DFT results

According to r2SCAN+rVV10, a surface W atom (bonded to H and 10 W, and to C of the adsorbate; level with the adsorbate-free surface's top heavy atom; one of 2 alike) beside the adsorbed product of the step InMe3 → InMe2* + Me* on W(110) (clean surface) (coverage 0.88 per nm²) (remark: the product may have lower forms) has a W-H bond distance of 2.20 Å, a min. W-W bond distance of 2.69 Å, an upper end of the W–W bond-length range of 3.16 Å and a tungsten–carbon bond distance to the adsorbate of 2.40 Å.